DFT results

Pd₂LaMg₂ (I4/mmm), Gd substituting for La, 1 out of 5 by DFT-r2SCAN => substitution energy 0.30 eV
SnCu₄Mg (F-43m), Pb substituting for Sn, 1 out of 4 by DFT (LDA) (remark: doubtful: it includes the strain energy of another functional's geometry) => substitution energy 0.63 eV
Sn₂ZrSc₃ (P-4m2), Nb substituting for Zr, 1 out of 4 by r²SCAN+D3(BJ)-ATM => substitution energy 0.51 eV
Hf₂Ba₃O₇ (I4/mmm), Ca substituting for Ba (9-fold site), 1 out of 6 by MACE-MPA-0 (machine-learned potential) => substitution energy 0.16 eV
Ag₃SbTe₄ (Pmn2₁), Si substituting for Sb, 1 out of 4 by DFT-r2SCAN => substitution energy -0.35 eV
Hg3ZnSe2Te2 (Pm), I substituting for Te (next to 4 Hg), 1 in 8 by DFT (LDA) (remark: doubtful: it includes the strain energy of another functional's geometry) => substitution energy -0.41 eV
Sc2SbTe (R-3m), Mo substituting for Sc, 1 in 14 by mBEEF (remark: doubtful: it includes the strain energy of another functional's geometry) => substitution energy 3.79 eV
ScTaGa (P4/nmm), Sn substituting for Ga, 1 in 8 by LAK (remark: doubtful: it includes the strain energy of another functional's geometry) => substitution energy 0.30 eV